Calculations on a surface Hf atom (bonded to 6 O, and to O of the adsorbate; 1.8 Å below the adsorbate-free surface's top heavy atom) beside intact adsorbed H2O on surface-hydroxylated m-HfO$_2$($\bar{1}$11) (2.3 OH_t and 2.3 OH_br per nm²) (at a coverage of 0.76/nm²) with PBEsol ΔSCF on r2SCAN+rVV10 geometries (remark: its lab check passed, but had no case like this; less sure for a transition metal in a compound) yield a Hf 4f7/2 core-level shift with respect to the substrate line of 0.15 eV.